Simulation summary

1. PdPtTe2 (space group R3m, rhombohedral): r2SCAN DOS within ~0.4 eV of E_F 0.466 states/eV per atom
2. FeNiB2 (space group Pmn2_1, orthorhombic), (100) slab, 4.6 Å thin film: PBEsol (remark: doubtful) average distance from each atom to its closest neighbor 1.936 Å, film thickness (nucleus to nucleus) 3.149 Å, minimum nearest-neighbour distance 1.828 Å
3. Mo5As4 (space group I4/m), (110) surface, 13.5 Å film: r2SCAN DOS within ~0.2 eV of E_F 0.510 states/eV per atom
4. TiPdGe (space group P-62m, hexagonal): PBEsol (remark: doubtful: it includes the strain energy of another functional's geometry) E_form -0.71 eV/atom